[r²SCAN] Pd2Si (P-62m), interstitial He (He_i) diffusion, at the energy maximum along the (001) in-plane migration path, He 3-fold coordinated by Pd (remark: rough, from a coarse k-mesh): relaxation volume = 11.9 Å³
[LAK on r2SCAN geometries] InGaZnO4 (amorphous, quench rate = 3 K/ps), In atom (bonded to 5 O; to 6 O without the defect; 3.98 Å from the defect) at an O vacancy with one H 4.4 Å away (charge +1; as H on metal; the missing O was bonded to 2 Ga and 1 Zn; the metals nearest to the vacant site are Ga at 1.8 Å, Ga at 2.0 Å, Zn at 2.7 Å, Zn at 2.9 Å and Zn at 3.2 Å) (remark: such values missed their lab check, which had only other elements; a learned potential made the glass): quadrupole coupling C_Q of ¹¹⁵In = -409 MHz
[transition-state theory on rev-vdW-DF2] single N atom on bare low-quartz SiO2(0001) whose surface is closed by siloxane bridges (remark: the same calculation in r2SCAN+rVV10 missed its lab check on barriers; the adatom is metastable, as it's lower once it enters or rearranges the surface; the prefactor is assumed, and may be tenfold off; only a scale, as the barrier is under 3 kT): rate per path of hopping in the easiest direction (25 °C) = 4e+12 s⁻¹, rate per path of hopping in the easiest direction (100 °C) = 5.5e+12 s⁻¹, rate per path of hopping in the easiest direction (250 °C) = 8.5e+12 s⁻¹, rate per path of hopping in the easiest direction (400 °C) = 1.2e+13 s⁻¹
[r2SCAN+rVV10 with HSE06 band edges] Ge4SeS3 (P-1), C_Ge, ordered alloy, Wyckoff position 2i with 2 S and 1 Se neighbors at an average distance of 2.47 Å (remark: a charge may not be stable): highest stable charge = 2 e
[GGA-PBEsol] rutile SnO2 (P4_2/mnm), Cl_O, q = +1 (remark: its small supercell probably lowers the symmetry): on-site force constant of Cl (softest direction) = 1.7 eV/Å², on-site force constant of Cl (intermediate direction) = 11.5 eV/Å², on-site force constant of Cl (stiffest direction) = 22.9 eV/Å²
[RPBE ΔSCF on r2SCAN+rVV10 geometries] bare TiN(100), N atom (in C12H29N3Ta; bonded to 2 C and Ta) of the adsorbed product of the step Ta(NtBu)(NEt2)3 → Ta(NtBu)(NEt2)2* + NEt2*, coverage 0.86 per nm² (remark: not checked against measurements; the product may have lower forms; the hole is probably overscreened in this small cell): core-level N 1s binding-energy shift (relative to N bonded to 2 C and Ta in gaseous Ta(NtBu)(NEt2)3, after adding the adsorbate-free surface's work function) = -0.99 eV
[rev-vdW-DF2] Ru(C2H5)Cp(CO)2 adsorbed on Ru(0001) precovered with 7.5 CO per nm², 1.59 nm² cell: net Bader charge on the adsorbate = -0.45 e, work function change on adsorption = -0.89 eV, highest harmonic wavenumber of the adsorbate = 3184 cm-1
[r²SCAN] amorphous In-Zn oxide (In:Zn = 5:1), In atom (bonded to 5 O; 3.15 Å from the defect) at an O vacancy with one H 3.7 Å away (charge -1; as H on metal; the missing O was bonded to 3 In; the metals nearest to the vacant site are In at 1.9 Å, In at 2.0 Å, In at 2.4 Å, In at 2.7 Å and Zn at 4.0 Å) (remark: not checked against measurements; a learned potential made the glass; the structure isn't a minimum in HSE06; it may ionize in a larger cell; metals trap two of the electrons, and in HSE06 such forms are almost never as stable as charge +1; without the cell's charged background, about 0.2 eV higher per unit of positive charge; with the core hole its sign may differ): initial-state In 1s binding-energy shift (relative to its element's mean in the defect-free film) = -0.06 eV, initial-state In 1s binding-energy shift (relative to the same atom without the defect) = 0.03 eV
[r²SCAN] beta-Ga2O3, C_O–N_O pair, charge state +1, 3-fold coordinated O site, C1 symmetry: bond length C-N (at the defect) = 1.300 Å, net spin moment = 0 μB
[r2SCAN molecular dynamics] reconstructed bare monoclinic HfO2(001) with O then replaced by 2 F at 0.9 per nm², recoil ejection of F from the surface, one trajectory with 8.717 eV imparted along the outward normal to the topmost atom, F, held to the surface by 2 F-Hf bonds, 1.06 nm² surface cell at 0 K (remark: the fragment may still share charge with the slab where its flight was stopped): force pulling the F back (at 5.85 fs) = 3.20 eV/Å, force pulling the F back (at 12.29 fs) = 3.15 eV/Å, force pulling the F back (at 18.37 fs) = 2.58 eV/Å, force pulling the F back (at 26.67 fs) = 1.78 eV/Å, force pulling the F back (at 36.1 fs) = 1.30 eV/Å, force pulling the F back (at 46.57 fs) = 0.67 eV/Å
[r2SCAN-D4/SMD//B3LYP-D4] the aqueous cleavage of the Ge-Ge bond of Ge(OGeH3)(GeH3)2-GeH3 (a cluster model of germanium under its native oxide) by F⁻, 3 further explicit waters, etchant at 1 mol/L, direct path with no adduct (remark: this method missed its lab check; the change with temperature is unreliable; ωB97M-V's barriers for Ge and SiGe are far above those from measured etch rates): log10 of the Eyring rate per bond in s⁻¹ (80 °C, 1 mol/L of etchant) = -6.9
[r2SCAN with half a core hole] amorphous indium gallium zinc oxide with an atomic ratio of In:Ga:Zn = 1:4:1, O atom (neighbours Ga at 1.85 Å (which has 4 O), Zn at 1.97 Å (4 O), Ga at 2.09 Å (5 O), In at 2.21 Å (5 O)), quenched structure 5, no defects, broadening of 1 eV, energy axis shifted so the ZnO peak matches experiment (remark: such values missed their lab check; a learned potential made the glass): onset of the O K-edge absorption (where the cross-section reaches 0.25 Mb) = 532.68 eV, centroid of the O K-edge absorption (over 528 to 548 eV) = 539.14 eV, peak energy of the O K-edge absorption (1st of 2 peaks) = 535.2 eV, peak energy of the O K-edge absorption (2nd of 2 peaks) = 540.1 eV
[HSE06] ScAl7N8 (Cm), Zr_Al, atomically ordered alloy, substitution at the 2a Wyckoff site, 4 neighbouring N atoms, average site–N distance 1.91 Å, atoms exchanged with the pure elements (remark: a hybrid suits this metal reservoir poorly; not checked against measurements): formation energy with Fermi level in mid gap = 0.15 eV
[r2SCAN on r2SCAN+rVV10 geometries] adsorbate-free Mo(110), C atom (bonded to 3 H and C; one of 3 alike) of intact adsorbed (3-aminopropyl)triethoxysilane, adsorbed at an areal density of 0.65/nm²: Bader charge of C (ground state) = 0.06 e, range of the initial-state C 1s shifts over the like atoms (highest less lowest) = 0.26 eV
[PBE0-D3(BJ)/SMD//B3LYP-D4 with no outer waters and a literature proton hydration energy] the aqueous equilibrium [Pb(C6H5N3)(H2O)4]²⁺ + H2O ⇌ [Pb(C6H4N3)(H2O)5]⁺ + H⁺, ligand, in any protonation state: benzotriazole (remark: the same calculation in ωB97M-V/SMD missed its lab check; the method's mean absolute error on like measurements is 4.1 log units): pKa at 25 °C = 7.1
[r²SCAN] non-polar orthorhombic (Pbcn) HfO2 with Ca on 3.12% of the cation sites and Nb on 6.25% of the cation sites, stress-free, one quasi-random Hf29Nb2CaO64 cell (remark: not checked against measurements): calculated band gap (counting any defect levels) = 4.0 eV